1. dissociation of adsorbed Cp into adsorbed cyclo[CCHCHCHCH] and an adsorbed H atom on Ru(10-11): rev-vdW-DF2 (remark: not checked against measurements) energy of reaction with all species adsorbed separately 0.01 eV
2. surface decomposition of RuCl(CO)2* to Ru(CO)2* + Cl* on the Al termination of RuAl(100): RPBE//rev-vdW-DF2 (remark: this method puts whole depositions too far uphill) energy of reaction with all species adsorbed separately -0.52 eV
3. the reaction Hacac* → acac* + H* on Si-terminated MnP-type RhSi(011) (axes b < a < c), Hacac: acetylacetone (enol), acac: acetylacetonate: RPBE//rev-vdW-DF2 (remark: not checked against measurements) energy of reaction with all species adsorbed separately -0.15 eV
4. Al(CH3CH(CH2)CH3)Cl(ad) dissociation to Al(CH3CH(CH2)CH3)(ad) + Cl(ad) over IrAl(110) (Al/Ir termination): optB88-vdW//rev-vdW-DF2 (remark: this method puts whole depositions too far uphill) energy of reaction with all species adsorbed separately 0.21 eV
5. reaction cyclo[C(CH2CH3)CH2CHCHCHCH]* → PhEt* + H* on Mo(110), PhEt: ethylbenzene: rev-vdW-DF2 (remark: not checked against measurements) energy of reaction with all species adsorbed separately -0.95 eV
6. SiH3* dissociation to SiH2* + H* at the (111) surface of copper: optB88-vdW//rev-vdW-DF2 (remark: not checked against measurements) energy of reaction with all species adsorbed separately 0.18 eV
7. CH3C(CH)(CH3)NH2* dissociation to CH3C(C)(CH3)NH2* + H* at the (111) surface of nickel: rev-vdW-DF2 (remark: not checked against measurements) energy of reaction with all species adsorbed separately -0.27 eV
8. surface decomposition of HCN* to CN* + H* on the Al termination of Al3Ta(110): rev-vdW-DF2 (remark: not checked against measurements) energy of reaction with all species adsorbed separately 0.46 eV
9. dehydrated surface of amorphous SiO2 bearing strained, exposed Si centers and 1.4 free OH groups per square nanometer, reaction HfCl4 → HfCl3* + Cl*, 1.45 nm² cell: ωB97M-V//r2SCAN+rVV10 (remark: not checked against measurements; one patch of a glass that a learned potential made; other bonds change too; the slab has a lower form) energy of the adsorbed products relative to the separated reactants -2.48 eV
10. OH* dissociation to H* and O* on the Si-terminated CoSi2(111) surface: RPBE//rev-vdW-DF2 (remark: not checked against measurements) energy of reaction with all species adsorbed separately 0.30 eV
11. amorphous phase of AlN, reaction Al-N + NH3 → Al-NH2 + H-N of one molecule with one Al-N bond, mean over 3 typical bonds: r2SCAN+rVV10 (remark: this method missed its lab check on reaction energies; a learned potential made the glass; the search is unsure in glasses with a metal; many such bonds gave no path; at some sites the attacked bond doesn't fully break; at some sites it includes a lasting rearrangement of the glass) overall reaction energy from the free gas molecule and guest-free glass to the product (negative if downhill) 2.24 eV
12. SiIN(CH3)2* → SiN(CH3)2* + I* on the Si-terminated (10-11) surface of hexagonal MoSi2: optB88-vdW//rev-vdW-DF2 (remark: not checked against measurements; the surface itself rearranges) energy of reaction with all species adsorbed separately -0.42 eV
13. Si(100)-(2×1), with one F on each dimer atom, etch step (*Si)2(*SiF)GeF + F(g) → (*Si)2GeF2 + *SiF• (F• breaking the Ge-Si dimer bond, from the Ge side; Ge in place of the reacting Si atom), 1.18 nm² cell: r2SCAN+rVV10 (remark: not checked against measurements) ΔE from the separated reactants to the product -3.23 eV
14. reaction Al(C2H5)2(Cp)* → Al(C2H5)2* + (Cp)* on Al-terminated θ-CuAl2(001): optB88-vdW//rev-vdW-DF2 (remark: this method puts whole depositions too far uphill) energy of reaction with all species adsorbed separately -0.31 eV
15. CH3C(CH2)(CH3)NH2* dissociation to CH3C(CH)(CH3)NH2* + H* at the (111) surface of iridium: rev-vdW-DF2 (remark: not checked against measurements) energy of reaction with all species adsorbed separately -0.25 eV
16. clean AlAs(110), reaction In(CH3)3(g) → In(CH3)2* + CH3* (dissociative adsorption; In(CH3)2 goes to the As atom and CH3 to the Al atom) at two bonded surface atoms (bare Al and bare As), 1.36 nm² cell: ωB97M-V//r2SCAN+rVV10 (remark: not checked against measurements) ΔE_rxn from the separated reactants to the product -2.15 eV
17. reaction Si2Cl6* → 2 SiCl3* on Si-terminated C54-TiSi2(111): RPBE//rev-vdW-DF2 (remark: not checked against measurements) energy of reaction with all species adsorbed separately -0.56 eV
18. unpassivated, adsorbate-free Ge(001) surface, 2×1, reaction As (second layer) + Ge (top layer) → As (top layer) + Ge (second layer) (direct exchange between the top two layers; the two bonded atoms swap places directly, with no adatom or vacancy to help), 2.56 nm² cell: r2SCAN+rVV10 (remark: not checked against measurements) reaction energy -0.52 eV
19. amorphous Al2O3 film surface with an areal OH density of 7.2/nm², reaction [C2H3O2]* + Mo(C6H6)2 → [C2H3O2]Mo(C6H6)* + C6H6 at a full inhibitor layer of acetic acid (bound by AcOH + OH* → C2H3O2* + H2O; 5.4 per nm²), less one molecule per cell,, 1.11 nm² cell: r2SCAN+rVV10 (remark: not checked against measurements; a structure isn't fully relaxed; one patch of a glass that a learned potential made; the reference layer relaxed to a lower form; the slab has a lower form) E(separated products) − E(separated reactants) 1.08 eV
20. H2O(a) + O(a) → 2 OH(a) step on the TiN(100) slab with both N and Ti in the terminating layer: r2SCAN+rVV10//rev-vdW-DF2 (remark: not checked against measurements) energy of reaction with all species adsorbed separately -0.73 eV
21. amorphous TiO2 film surface with an areal OH density of 4.1/nm², reaction [C2H5O]* + MoO2Cl2 → Cl* + [C2H5O]MoO2Cl at a full inhibitor layer of ethanol (bound by EtOH + OH* → C2H5O* + H2O; 4.1 per nm²), less one molecule per cell,, 1.46 nm² cell: ωB97M-V//r2SCAN+rVV10 (remark: not checked against measurements; one patch of a glass that a learned potential made) E(separated products) − E(separated reactants) 0.07 eV
22. formation of cyclo[CH(SiH)CHCHCHCH]* and H* from cyclo[CH(SiH2)CHCHCHCH]* on the Si termination of PtSi(011) (lattice constants b < a < c): r2SCAN+rVV10//rev-vdW-DF2 (remark: not checked against measurements) energy of reaction with all species adsorbed separately -0.34 eV
23. surface decomposition of SiH2CH2CHCH2* to SiHCH2CHCH2* + H* on the Si termination of NiSi2(111): rev-vdW-DF2 (remark: not checked against measurements) energy of reaction with all species adsorbed separately -0.21 eV
24. reaction Si2* → 2 Si* on Si-terminated Mo3Si(110): rev-vdW-DF2 (remark: not checked against measurements) energy of reaction with all species adsorbed separately 0.02 eV
25. SiHI* → SiI* + H* step on the Ni-terminated δ-Ni2Si(100) slab (axes b < a < c): optB88-vdW//rev-vdW-DF2 (remark: not checked against measurements; a bond is so stretched that an adsorbate may be little more than its pieces) energy of reaction with all species adsorbed separately 0.16 eV
26. the reaction Ti(CH3CH(CH2)CH3)I3* + H* → TiI3* + CH3CH(CH3)CH3* on Al-terminated Al3Ti(110): optB88-vdW//rev-vdW-DF2 (remark: this method puts whole depositions too far uphill) energy of reaction with all species adsorbed separately -0.63 eV
27. hydroxylated monoclinic ZrO2(-111), with 4.5 bridging OH per nm², reaction [C4H9S]* + MoO2Cl2 → Cl* + [C4H9S]MoO2Cl at a full inhibitor layer of butanethiol (bound by BuSH + OH* → C4H9S* + H2O; 3.0 per nm²), less one molecule per cell,, 1.33 nm² cell: rev-vdW-DF2//r2SCAN+rVV10 (remark: not checked against measurements) E(separated products) − E(separated reactants) 0.09 eV
28. amorphous phase of Hf2Si2O5N2, reaction Hf-O + H2O → Hf-OH + H-O of one molecule with one Hf-O bond, at one 2.21 Å bond picked for a low transition state, with the attacked Hf bonded to 6 O, and the leaving O to 3 Hf at angles of 99° and 137° to the bond: r2SCAN on r2SCAN+rVV10 geometries (remark: the same calculation in r2SCAN+rVV10 missed its lab check on reaction energies; a learned potential made the glass; other bonds change too; the search is unsure in glasses with a metal; the attacked bond doesn't fully break) overall reaction energy from the free gas molecule and guest-free glass to the product (negative if downhill) -1.60 eV
29. scission of surface-bound Rh(CH2CHCH2)2(CH2CHCH) into surface-bound Rh(CH2CHCH2)2 and CH2CHCH on Rh(111): RPBE//rev-vdW-DF2 (remark: this method puts whole depositions too far uphill) energy of reaction with all species adsorbed separately -0.31 eV
30. BH2Br* dissociation to BH2* + Br* at the (110) surface of tungsten: optB88-vdW//rev-vdW-DF2 (remark: not checked against measurements) energy of reaction with all species adsorbed separately -0.91 eV
31. Si0.5Ge0.5(100)-(2×1), with one F on each dimer atom, etch step (*Si)GeF3 + *Si-F → *Si + *Si + GeF4(g) (GeF4 leaving, with a neighbour's F; once the site has reacted with 2 F2), at a site where one Ge atom starts bonded to F at 1.70, F at 1.74, F at 1.75, Si at 2.38 Å, 1.22 nm² cell: RPBE//r2SCAN+rVV10 (remark: r2SCAN+rVV10 missed its lab check on desorption; one random arrangement of the alloy; other bonds change too) ΔE_rxn including desorption of the products 0.99 eV, energy of the desorbed gaseous product relative to its adsorbed state -0.31 eV
32. wurtzite CoO(0001) with 5.7 bridging OH per nm² (a model of native cobalt oxide), reaction HfCl4 → HfCl3* + Cl* at a full inhibitor layer of acetylacetone (enol) (bound by Hacac + OH* → C5H7O2* + H2O; 2.8 per nm²), 1.40 nm² cell: r2SCAN+rVV10 (remark: not checked against measurements; other bonds change too) energy of the adsorbed products relative to the separated reactants -2.55 eV